Calculated properties

- wurtzite GaN (P63mc), interstitial Li, charge +1, C3v symmetry, local vibrational mode: the highest of 2, 2-fold degenerate, in a phonon gap: r2SCAN share of the mode's kinetic energy (on the defect's Li) 0.37, share of the mode's kinetic energy (on an N 1.95 Å from the defect's Li, the highest in share of 3 such) 0.11, share of the mode's kinetic energy (on an N 1.95 Å from the defect's Li, the 2nd highest in share of 3 such) 0.10, share of the mode's kinetic energy (on an N 1.95 Å from the defect's Li, the 3rd highest in share of 3 such) 0.10, share of the mode's kinetic energy (on a nearby N, the highest in share of 3 such) 0.05, share of the mode's kinetic energy (on a nearby N, the 2nd highest in share of 3 such) 0.04
- 4H-SiC (P63mc), Mg on Si's site next to a vacancy of C, 4H polytype, charge 0, Cs symmetry, local vibrational mode: the 2nd highest of 3, mostly of atoms other than the defect's Mg, in a phonon gap: r2SCAN share of the mode's kinetic energy (on a C 2.08 Å from the defect's Mg, the higher in share of 2 such) 0.14, share of the mode's kinetic energy (on a C 2.08 Å from the defect's Mg, the lower in share of 2 such) 0.13, share of the mode's kinetic energy (on a nearby C, the higher in share of 2 such) 0.10, share of the mode's kinetic energy (on a nearby C, the lower in share of 2 such) 0.09, share of the mode's kinetic energy (on a C 2.10 Å from the defect's Mg) 0.07, share of the mode's kinetic energy (on the defect's Mg) 0.04
- cubic InP (F-43m, No. 216), antisite P on the In sublattice (P$_{In}$), charge +1, Td symmetry, local vibrational mode: the 3rd highest of 4, mostly of atoms other than the defect's P, in a phonon gap: r2SCAN (remark: the structure changed as it relaxed; the cell may be too small; less sure, as it changed much with one k-point) share of the mode's kinetic energy (on a P 2.35 Å from the defect's P, the highest in share of 3 such) 0.25, share of the mode's kinetic energy (on a P 2.35 Å from the defect's P, the 2nd highest in share of 3 such) 0.22, share of the mode's kinetic energy (on a P 2.35 Å from the defect's P, the 3rd highest in share of 3 such) 0.22, share of the mode's kinetic energy (on a P 2.36 Å from the defect's P) 0.21